First-principles data

Q: What does GGA-PBEsol give for InAl4P4Sb (space group Imm2)?
A: The VRH shear modulus G is 37.06 GPa, the Young's modulus (Voigt–Reuss–Hill average) is 95.46 GPa, the VRH Poisson's ratio is 0.288, the empirical Vickers hardness estimate is 5.597 GPa and the longitudinal wave speed cL in a polycrystal is 6.051 km/s.

Q: What does PET-OMat-S (machine-learned potential) give for Ir4CuPd3 (space group Fmm2)?
A: The VRH shear modulus G is 83.96 GPa, the Young's modulus (Voigt–Reuss–Hill average) is 226.2 GPa, the VRH Poisson's ratio is 0.347, the longitudinal wave speed cL in a polycrystal is 4.659 km/s, the polycrystalline shear wave velocity is 2.256 km/s and the Debye characteristic temperature from elastic data is 309.6 K.

Q: What does SevenNet-l3i5 (machine-learned potential) give for CaHgPH (space group P6_3mc)?
A: The VRH shear modulus G is 27.95 GPa, the Young's modulus (Voigt–Reuss–Hill average) is 72.74 GPa, the c11 is 107.5 GPa, the c12 is 47.15 GPa, the c13 is 41.90 GPa and the c33 is 79.33 GPa.